Calculated properties

Task: estimate the PBEsol on r2SCAN+rVV10 geometries result for a free-standing (10-10) film of 9 cation layers cut from α (corundum, R-3c) Ga2O3 (indexed on a 5.0 × 5.0 × 13.4 Å cell, bare) (remark: not checked against measurements).
Answer: surface energy per unit area (mean of both faces) 1.60 J/m^2, excess energy over the bulk β (C2/m) phase 397.7 meV per cation, parent-crystal energy versus bulk β (C2/m) phase 24.7 meV per cation and absolute vacuum-level difference between the two surfaces 0.02 eV

Task: estimate the r2SCAN ΔSCF on HSE06 geometries result for an N atom (bonded to 4 Ga at 1.88 to 2.10 Å; 2.5 Å from the defect's centre; 3.6 Å into the GaN from the interface at the Ga face (0001) of GaN) at a Ga vacancy (charge -3; 6.1 Å into the GaN from the interface at the Ga face (0001) of GaN) in a stack of Al2O3 on (0001) GaN (remark: atoms' shifts narrowly missed their lab check; one small model of the interface; the glass has partly ordered; not converged with the cell's size).
Answer: ΔBE (N 1s, same atom, with defect minus without) -1.63 eV